Formula & Space group & Method & Result \\
\hline
LiSr2ReN4 & P21/m & DFT (r2SCAN) & shortest Re–N distance 1.81 Å; shortest Li–N distance 1.98 Å; shortest Sr–N distance 2.62 Å \\
CaPdCl₆ & P3̄1c & r²SCAN+rVV10 & shortest Pd–Cl distance 2.34 Å; shortest Ca–Cl distance 2.71 Å \\
Nb₂VO₆ & P4₂/mnm & DFT (r2SCAN) & shortest Nb–O distance 1.98 Å; shortest V–O distance 2.07 Å \\
Mn₃Cl₇F & Cm & r²SCAN+U+rVV10 & shortest Mn–F distance 2.13 Å; shortest Mn–Cl distance 2.29 Å \\
C₁₆H₁₂MnN₂O₄ & P1̄ & r²SCAN+rVV10 & shortest H–C distance 1.08 Å; shortest C–O distance 1.26 Å; closest C–C contact distance 1.34 Å; shortest N–C distance 1.34 Å; shortest Mn–O distance 2.10 Å \\
Cs₂Zr(BO₃)₂ & R3̄m & r²SCAN+rVV10 & shortest B–O distance 1.38 Å; shortest Zr–O distance 2.10 Å; shortest Cs–O distance 2.97 Å \\
ordered Ga₀.₂₅Al₀.₇₅As & P4̄3m & DFT (r2SCAN) & shortest Al–As distance 2.46 Å; shortest Ga–As distance 2.46 Å \\
AgZn₂InS₄ & I4̄2m & DFT (r2SCAN) & shortest Zn–S distance 2.35 Å; shortest In–S distance 2.47 Å; shortest Ag–S distance 2.53 Å \\
LiInBr₄ & C2/m & r²SCAN+rVV10 & shortest In–Br distance 2.60 Å; shortest Li–Br distance 2.72 Å \\
TlAgGeBr₄ & P2₁/m & r²SCAN+rVV10 & shortest Ge–Br distance 2.50 Å; shortest Ag–Br distance 2.56 Å; shortest Tl–Br distance 3.23 Å \\
NiPtIrO₆ & P3̄1c & DFT (r2SCAN) & shortest Ir–O distance 1.94 Å; shortest Pt–O distance 1.99 Å; shortest Ni–O distance 2.06 Å \\
HfVTe₄ & P2/m & r²SCAN+rVV10 & shortest V–Te distance 2.75 Å; shortest Hf–Te distance 2.85 Å \\
CaAl2Si2-type BaMg₂As₂ & P3̄m1 & r²SCAN+rVV10 & shortest Mg–As distance 2.70 Å; shortest Ba–As distance 3.34 Å \\
Zn2Ge2As3P & C2 & DFT (r2SCAN) & shortest Ge–P distance 2.35 Å; shortest Zn–P distance 2.36 Å; shortest Ge–As distance 2.43 Å \\
Bi2B8O15 & P-1 & DFT (r2SCAN) & shortest B–O distance 1.34 Å; shortest Bi–O distance 2.13 Å \\
HP2-SiS2 & P21/c & DFT (r2SCAN) & shortest Si–S distance 2.13 Å \\
Mg₂P₂Se₆ & C2/m & r²SCAN+rVV10 & shortest P–Se distance 2.19 Å; shortest Mg–Se distance 2.74 Å \\
orthorhombic Ti₃Sn & - & DFT (r2SCAN) & closest Ti–Ti contact distance 2.79 Å; shortest Ti–Sn distance 2.87 Å \\
MgHgCd₂S₄ & I4̄2m & r²SCAN+rVV10 & shortest Mg–S distance 2.44 Å; shortest Cd–S distance 2.53 Å; shortest Hg–S distance 2.56 Å \\
SiTe & R-3m & r²SCAN+rVV10 & shortest Si–Te distance 2.67 Å \\
PdBr & R3̄m & r²SCAN+rVV10 & shortest Pd–Br distance 2.56 Å \\
PKU-5 (Al4B6O15) & - & DFT (r2SCAN) & shortest B–O distance 1.35 Å; shortest Al–O distance 1.84 Å \\
CsBi₂CuBr₈ & P1̄ & r²SCAN+rVV10 & shortest Cu–Br distance 2.23 Å; shortest Bi–Br distance 2.69 Å; shortest Cs–Br distance 3.51 Å \\
gold(II) sulfate & P1̄ & r²SCAN+rVV10 & shortest S–O distance 1.43 Å; shortest Au–O distance 2.01 Å \\